## Al5SbAs4 in R3m
PBE+D3 results
remark: doubtful: it includes the strain energy of another functional's geometry
ΔHf: -0.45 eV/atom